Simulation summary

* GeMgSe2 [No. 99]: rVV10 density 4.027 g/cc, nearest-neighbor distance averaged over all atoms 2.656 Å, cell parameter a 5.086 Å, cell parameter along the c axis 4.064 Å, average of the 4 shortest interatomic distances from the Mg site 2.607 Å
* Cu2Pt [No. 164]: PBE density 13.27 g/cc, nearest-neighbor distance averaged over all atoms 2.587 Å, cell parameter a 2.699 Å, cell parameter along the c axis 6.393 Å, average of the 12 shortest interatomic distances from the Cu site 2.656 Å